When the initial uptake of HfCl4 after the inhibitor (dimethylamino)trimethylsilane (100 Pa; a full layer wherever it stays) on Si0.5Ge0.5(100)-(2×1), with one H on each dimer atom versus amorphous SiO2 with 4.1 OH per nm² (precursor partial pressure 10 Pa) is calculated with transition-state theory on optB88-vdW//r²SCAN+rVV10 (no better than guessing on published processes) (remark: r2SCAN+rVV10 missed its lab check on sticking probabilities; first steps on ideal surfaces, not a film's selectivity; one patch of a glass that a learned potential made; the limits are for a further step that takes 1 s or no time; the slab has a lower form; this approach missed its lab check on selectivity; uptake on SiO2 may be too high), the lower bound on log10 of the ratio of the uptake rate on H-terminated SiGe to that on SiO2 at 150 °C is -1.3, the lower bound on log10 of the ratio of the uptake rate on H-terminated SiGe to that on SiO2 at 250 °C is -0.7, the upper limit of log10 uptake-rate selectivity for H-terminated SiGe over SiO2 at 150 °C is 1.7 and the upper limit of log10 uptake-rate selectivity for H-terminated SiGe over SiO2 at 250 °C is 1.6.